First-principles data

According to PBEsol, Nb6AlSi2C3 [Cmcm] has an energy of mixing from Nb2AlC and Nb2SiC in the P63/mmc structure of 10.80 meV/atom.